DFT results

Compound; Case; Theory; Remark; Result
reaction Rh(cod)(Cp)* + H* → Rh(cod)* + CpH* on Rh(211); cod: 1,5-cyclooctadiene; rev-vdW-DF2; "the saddle is only one stage's, and another may be higher; a lower path, on which other bonds change too, may exist; DFT didn't follow the whole path"; "Rh-C separation at the saddle point for the dissociating bond 2.93 Å; d(C–H) at the transition state for the incipient bond 1.15 Å; ν‡ (magnitude of the imaginary frequency, fixed slab) 44 1/cm; net atomic Bader charges summed over the adsorbate in the transition state -0.12 e; ZPE difference between transition state and initial state 0.10 eV"
reaction RhCp(CO)2* + H* → Rh(CO)2* + CpH* on Al/Rh-terminated RhAl(110); -; rev-vdW-DF2; "the saddle has no imaginary mode on a rigid slab; the saddle is only one stage's, and another may be higher; the barrier may be too low, as DFT didn't follow the whole path; DFT didn't follow the whole path"; "Rh-C separation at the saddle point for the dissociating bond 3.48 Å; d(C–H) at the transition state for the incipient bond 1.13 Å; net atomic Bader charges summed over the adsorbate in the transition state -1.07 e; ZPE difference between transition state and initial state 0.08 eV"
reaction Rh(acac)(CO)2* → Rh(acac)(CO)* + CO* on Si-terminated MnP-type RhSi(011) (axes b < a < c); acac: acetylacetonate; rev-vdW-DF2; a lower path, on which other bonds change too, may exist; "Rh-C separation at the saddle point for the dissociating bond 3.02 Å; ν‡ (magnitude of the imaginary frequency, fixed slab) 410 1/cm; net atomic Bader charges summed over the adsorbate in the transition state -1.33 e; ZPE difference between transition state and initial state -0.02 eV"